DFT results

monoclinic hafnium(IV) oxide, Si_Hf center, M_tot = 1 μ_B at q = -1, M_tot = 0 μ_B at q = -2 by HSE06 (remark: the host also self-traps holes; such energies were too low in their lab check) → vertical emission energy if radiative (hole capture at charge -2) 3.75 eV
InGaZnO4 in P2/m, S on O's site, with its cations ordered, on the O site with 1 Ga + 3 In neighbours at a mean 2.15 Å, net spin 1 μB at charge +5 and 0 μB at charge +4, in a metastable form at charge +4 by DD-r²SCAN (remark: it has rearranged away from the named sites; one charge is never the lowest (negative U); an unsure charge correction; such values missed their lab check) → vertical emission energy if radiative (electron capture at charge +5) 1.53 eV, vertical photoionization energy (hole release from charge +5) 2.55 eV
cubic diamond (carbon), H_i center, M_tot = 0 μ_B at q = +1, M_tot = 1 μ_B at q = 0 by DD-r²SCAN (remark: such values missed their lab check) → vertical emission energy if radiative (electron capture at charge +1) 3.08 eV, vertical photoionization energy (electron release from charge 0) 4.24 eV, vertical emission energy if radiative (hole capture at charge 0) 1.34 eV, vertical photoionization energy (hole release from charge +1) 2.51 eV
4H-carborundum in P63mc, hexagonal, Ag_Si center, h configuration on the Si sublattice, M(q = -2) = 1 μ_B, M(q = -3) = 0 μ_B, with the q = -3 state metastable by r2SCAN (remark: such energies were too low in their lab check) → vertical emission energy if radiative (electron capture at charge -2) 0.14 eV, vertical photoionization energy (electron release from charge -3) 0.61 eV, vertical emission energy if radiative (hole capture at charge -3) 1.99 eV, vertical photoionization energy (hole release from charge -2) 2.47 eV
2H-moly disulfide, V_Mo center, M_tot = 0 μ_B at q = 0, M_tot = 1 μ_B at q = -1 by HSE06 (remark: the spin is unsure; may be a broken-symmetry spin state; such energies were too low in their lab check) → vertical emission energy if radiative (electron capture at charge 0) 1.15 eV, vertical photoionization energy (electron release from charge -1) 1.20 eV, vertical emission energy if radiative (hole capture at charge -1) 0.13 eV, vertical photoionization energy (hole release from charge 0) 0.19 eV
β-Si3N4 in P63/m, Ta on Si's site, net spin 0 μB at charge +1 and 1 μB at charge 0 by r2SCAN (remark: such energies were too low in their lab check) → vertical emission energy if radiative (electron capture at charge +1) 1.76 eV, vertical photoionization energy (electron release from charge 0) 3.22 eV, vertical emission energy if radiative (hole capture at charge 0) 1.76 eV, vertical photoionization energy (hole release from charge +1) 3.23 eV
corundum (aluminum(III) oxide), Au_i center, M_tot = 0 μ_B at q = +5, M_tot = 1 μ_B at q = +4 by DD-r²SCAN (remark: the same atoms are lower as another defect; one charge is never the lowest (negative U); an unsure charge correction; such values missed their lab check) → vertical emission energy if radiative (electron capture at charge +5) 7.38 eV, vertical photoionization energy (hole release from charge +5) 2.77 eV
monoclinic zirconium(IV) oxide, In_Zr center, M_tot = 1 μ_B at q = 0, M_tot = 0 μ_B at q = -1 by DD-r²SCAN (remark: the same atoms are lower as another defect; such values missed their lab check) → vertical emission energy if radiative (electron capture at charge 0) 3.53 eV
diamond cubic elemental silicon, Ni_Si center, M_tot = 1 μ_B at q = +1, M_tot = 0 μ_B at q = 0 by r2SCAN (remark: the spin is unsure; such energies were too low in their lab check) → vertical emission energy if radiative (electron capture at charge +1) 0.59 eV, vertical photoionization energy (hole release from charge +1) 0.19 eV
ordered Hf0.5Zr0.5O2 in Pc, monoclinic, Pt_Hf center, total magnetic moment 1 μB for q = -1 and 0 μB for q = -2, metastable configuration at q = -1 by DD-r²SCAN (remark: the host also self-traps holes; such values missed their lab check) → vertical emission energy if radiative (hole capture at charge -2) 1.34 eV, vertical photoionization energy (hole release from charge -1) 3.77 eV
zinc-blende Si0.5Ge0.5, C_Si-V_Si pair, ordered compound, not a random alloy, M_tot(q = +1) = 1 μB, M_tot(q = 0) = 0 μB by HSE06 (remark: the same atoms are lower as another defect; the spin is unsure; may be a broken-symmetry spin state; such energies were too low in their lab check) → vertical emission energy if radiative (electron capture at charge +1) 0.87 eV, vertical photoionization energy (hole release from charge +1) 0.22 eV
wurtzite GaN in P63mc, vacancy of N, net spin 1 μB at charge +2 and 0 μB at charge +1 by HSE06 (remark: one charge is never the lowest (negative U); such energies were too low in their lab check) → vertical emission energy if radiative (electron capture at charge +2) 1.88 eV, vertical photoionization energy (hole release from charge +2) 1.33 eV
quartz (silicon(IV) oxide) in P3221, trigonal, Os_Si center, M_tot = 2 μ_B at q = +2, M_tot = 1 μ_B at q = +1 by HSE06 (remark: the spin is unsure; such energies were too low in their lab check) → vertical emission energy if radiative (electron capture at charge +2) 5.53 eV, vertical photoionization energy (hole release from charge +2) 2.29 eV
rutile (titanium(IV) oxide), Ag_Ti center, M_tot = 1 μ_B at q = -2, M_tot = 0 μ_B at q = -3 by HSE06 (remark: depends on the cell's size; such energies were too low in their lab check) → vertical emission energy if radiative (electron capture at charge -2) 0.78 eV, vertical photoionization energy (electron release from charge -3) 2.42 eV
diamond-cubic germanium, Hg_Ge center, M_tot = 1 μ_B at q = -1, M_tot = 0 μ_B at q = -2 by HISS (remark: such values missed their lab check) → vertical emission energy if radiative (electron capture at charge -1) 0.57 eV, vertical photoionization energy (electron release from charge -2) 0.73 eV, vertical emission energy if radiative (hole capture at charge -2) 0.34 eV, vertical photoionization energy (hole release from charge -1) 0.50 eV
monoclinic gallium sesquioxide, Hg_Ga center, Ga site with O coordination number 6 and average bond distance 2.00 Å, supercell moment 1 μB for charge 0, 0 μB for charge -1 by DD-r²SCAN (remark: such values missed their lab check) → vertical emission energy if radiative (electron capture at charge 0) 2.22 eV, vertical photoionization energy (electron release from charge -1) 4.32 eV
bixbyite In2O3 in Ia-3, Be on In's site, on the In site with 6 O neighbours at a mean 2.19 Å, net spin 2 μB at charge +1 and 1 μB at charge 0 by DD-r²SCAN (remark: the same atoms are lower as another defect; such values missed their lab check) → vertical emission energy if radiative (electron capture at charge +1) 0.87 eV, vertical photoionization energy (electron release from charge 0) 3.18 eV